Computed values

With r2SCAN ΔSCF on r2SCAN+rVV10 geometries, we obtain for a C atom (in C8H23HfN4; bonded to 2 H, N and C; one of 2 alike) of the adsorbed product of the step O-Hf(NEtMe)3* + Me2NNH2 → O-Hf(NEtMe)2(NHNMe2)* + HNEtMe (earlier: Hf(NEtMe)4 binds at O-H and loses NEtMe as HNEtMe) on α-cristobalite SiO2(101) with 4.9 single silanols per nm² (coverage 0.61 per nm²) (remark: its lab check passed, but had no case like this; the product may have lower forms) a C 1s binding energy (referenced to the vacuum level of the adsorbate-free surface, calibrated to one measured line) of 290.51 eV.